| crystal | space group | theory | ρ [g/cm3] | cohesion energy [eV/atom] | DOS at E_F [per eV per atom] |
|---|---|---|---|---|---|
| La2C6Sb | No. 164 | r2SCAN+rVV10 | 5.49 | 6.84 | 0.27 |